monoclinic Mn(HCO2)2 (space group P2_1/c, no. 14); r2SCAN+U+rVV10; net moment: 0.00 μB/atom
B20 osmium monosilicide; r2SCAN+rVV10; energy of formation: -0.37 eV/atom; vs lab value: formation enthalpy -65.2 kJ/mol (298 K)